Simulation summary

crystal, symmetry, method, remark, ΔE_f [eV per atom]
Au2AgSn3In2, No. 115, optB88-vdW, doubtful: it includes the strain energy of another functional's geometry, 0.03
VAuAl, No. 194, r2SCAN+rVV10, not the ground state; doubtful: it includes the strain energy of another functional's geometry, -0.36